Computed values

Formula; Functional; Remark; Bond dissociation energy at 0 K [eV]
unimolecular decomposition of SeO(OH)2(g) to Se(OH)2(g) and O(g); PBE0-D3(BJ)//ωB97X-D3(BJ); not checked against measurements; 4.06
gas-phase dissociation GeCl2(NMe2) → GeCl2 + NMe2; PBE0-D3(BJ)//ωB97X-D3(BJ); not checked against measurements; 1.25